Simulation summary

BaI₂ (space group R3m)
functional: r2SCAN+rVV10
calculated band gap E_g: 3.24 eV

TlRhNbLi (space group F4̄3m)
functional: DFT-r2SCAN
static relative permittivity: 39.6

HfSeI (space group P42/mmc)
functional: r2SCAN+rVV10
D_calc: 7.83 g/cm3
E_hull (compound itself excluded from the hull): 17 meV/atom
energy of cohesion: 4.87 eV/atom
DOS at the Fermi level: 0.40 per eV per atom

Ta₂SnSe₄ (space group R3̄m)
functional: DFT-PBEsol
logarithmically averaged phonon energy ħω_log: 8.1 meV
clean-limit London penetration depth: 79 nm
coherence length ξ of the defect-free superconductor: 38 nm
superconducting gap anisotropy on the Fermi surface: 65 %
product λ⟨ω²⟩ of EPC constant and mean square phonon frequency: 160 meV²

gamma-Mg₂GeO₄, temperature: 300, bands: hse06, carriers: electrons, doping: 19
functional: phonons at Γ and the response to a field (r2SCAN)
AMSET input static dielectric constant ε_0: 8.0
effective polar optical phonon energy: 83 meV

SrS₂C₂N₂ (space group C2/c)
functional: DFT-r2SCAN
D_calc: 2.52 g/cm3
E_hull (compound itself excluded from the hull): 144 meV/atom
energy of cohesion: 5.21 eV/atom

zinc-blende MgSe
functional: r2SCAN+rVV10
D_calc: 3.30 g/cm3
E_hull (compound itself excluded from the hull): 19 meV/atom
energy of cohesion: 3.71 eV/atom
measured: MgSe (phase not stated): cohesive energy = 3.43 eV per atom (heats of formation); MgSe (rock salt, Fm-3m): density = 4.21 g/cm³

InBi₂S₄Cl (space group C2/m)
functional: r2SCAN+rVV10
cell volume per atom: 23.2 A^3/atom

Tc₃ScC (space group Pm3̄m)
functional: DFT-PBEsol
maximum local magnetic moment: 0.23 μB
J_s: 0.21 T
absolute value of the spin polarization at E_F: 1 %
FM stabilisation energy against the most favourable competing order: 5 meV per magnetic atom

Pt₃Ca₅ (space group I4/mcm)
functional: DFT-r2SCAN
D_calc: 6.73 g/cm3
E_hull (compound itself excluded from the hull): 33 meV/atom
energy of cohesion: 4.28 eV/atom
DOS at the Fermi level: 0.30 per eV per atom

SeBr₂Cl₂ (space group I4̄2m)
functional: r2SCAN+rVV10
D_calc: 3.48 g/cm3
E_hull (compound itself excluded from the hull): 9 meV/atom
energy of cohesion: 1.99 eV/atom

ordered Hf₀.₅Zr₀.₅O₂ (space group I4̄m2)
functional: DFT-r2SCAN
static relative permittivity: 13.9
measured: Hf0.5Zr0.5O2 (alloy): static permittivity = 61 (10 nm film, 1 kHz, zero bias, oxygen-deficient (0.1 s ozone dose), mixed orthorhombic/tetragonal, small-signal capacitance)

PdBaH₂ (space group P4/mmm)
functional: DFT-PBEsol
D_calc: 6.75 g/cm3
DOS at the Fermi level: 0.40 per eV per atom

SnBa₃N (space group Pnma)
functional: r2SCAN+rVV10
formation energy: -0.74 eV/atom

ScPbBr₄F (space group C2/m)
functional: r2SCAN+rVV10
D_calc: 5.20 g/cm3
E_hull (compound itself excluded from the hull): 31 meV/atom
energy of cohesion: 4.00 eV/atom

RbGaO2 (space group I-42d)
functional: DFT-r2SCAN
cell volume per atom: 16.3 A^3/atom